DFT results

Task: estimate the HSE06 result for technetium incorporated on the silicon sublattice in beta-Si₃N₄ (charge -2, spin 1/2, about C1 symmetry, nucleus: Si with 4 N at 1.65 to 1.78 Å, 2.6 Å from the atom with the most spin) (remark: the isotropic part lacks core polarization).
Answer: smallest-magnitude principal value of the ²⁹Si hyperfine tensor -4.16 MHz, ²⁹Si principal hyperfine coupling constant (intermediate in magnitude) -5.35 MHz and ²⁹Si principal hyperfine coupling constant of largest magnitude -8.28 MHz